Simulation summary

At the DFT (PBEsol) level, CaAuAl6 [P4/mmm] shows an intrinsic resistivity at 300 K of 12.1 μΩ·cm.
At the r2SCAN meta-GGA level, CsNa2RhCl6 [R-3] (at p = 4 GPa) shows a dilatation ΔV/V of -19.20 %.
According to HSE06 hybrid DFT, SrCu2Ge [R-3m] (remark: doubtful: it includes the strain energy of another functional's geometry) has a ΔH_f of -0.30 eV/atom.
According to PBEsol+U+SOC, LuZrTi2P2 [I4mm] has a D(E) averaged from about 0.2 eV below to about 0.2 eV above E_F of 0.722 states/eV per atom.
At the r2SCAN meta-GGA level, CaGa2Se4 [Cccm] shows a static ε_r of 12.2.
At the DFT (PBEsol) level, Mg2Cu3As [R-3m] shows a calculated E_g of 0.00 eV.
At the r2SCAN meta-GGA level, Ba2Sr2SbBr5 [Immm] shows a ΔH_f of -2.29 eV/atom.
According to HSE06 hybrid DFT, Mg2RuInGa2 [C2/m] (remark: doubtful: the cell and its end members may not have kept one structure) has an excess enthalpy over a mechanical mixture of R-3m Mg2RuGa3 and R-3m Mg2RuIn3 of 20.98 meV atom⁻¹.